- undercoordinated Ge atom (three bonds to Si, one dangling bond) near the boundary between SiO<sub>2</sub> and the (001) surface of relaxed Si<sub>0.75</sub>Ge<sub>0.25</sub>, 0.5 Å into the Si0.75Ge0.25 from interface 2, total charge +1, reaction: Ge-H + H in a bond of the channel → bare Ge + H2: DFT-r2SCAN (remark: one path at one site in one model; may include a change elsewhere in the stack; the reactants have a lower arrangement; the same calculation in HSE06 missed its lab check) E<sub>IS</sub> relative to isolated DB⁰ + H<sub>2</sub>(g) + h⁺ at the Si<sub>0.75</sub>Ge<sub>0.25</sub> VBM -0.26 eV